Computed values

ZrCl4 [C2/m, no. 12] by r2SCAN+rVV10 => frequency of the lowest-lying optical mode 50 cm^-1, highest Γ-point phonon frequency including LO–TO splitting 420 cm^-1
Sr4InGe3 [Imm2] by r2SCAN => minimum directional plasma frequency 0.66 eV, largest principal plasma frequency 3.96 eV, root mean square Fermi velocity 5.92 10⁵ m/s, ρλ figure of merit 42.6 10⁻¹⁶ Ω m², resistivity–mean free path product along the most favorable axis 19.2 10⁻¹⁶ Ω m², product of bulk resistivity and mean free path along the least favourable axis 616.6 10⁻¹⁶ Ω m²
α-LiAlO2 [R-3m, no. 166] by PBEsol => direction-averaged CLTE (PBEsol, full QHA, T = 300 K) 13.8 10⁻⁶/K, fraction of the positive thermal expansion canceled by negative-Grüneisen modes at room temperature (PBEsol) 0.0 % [experimental value: LiAlO2 (phase not stated): linear thermal expansion coefficient = 12.42 10⁻⁶/K (298 to 1273 K)]
SbPO4 [Cm] by HSE06, of the electrons alone, at long wavelengths => Δn 0.191, index of refraction 1.776
LaHCl [P4/nmm, no. 129] by r2SCAN => ΔEf -1.53 eV per atom
BaMg2RhH8 [Pmmm, no. 47] by PBEsol => ΔEf -0.41 eV per atom
PtRhSBr5 [P-1, no. 2] by HSE06 => calculated E_gap 1.79 eV
Hg4As2ICl [Pmma, no. 51] by HSE06 => calculated E_gap 1.17 eV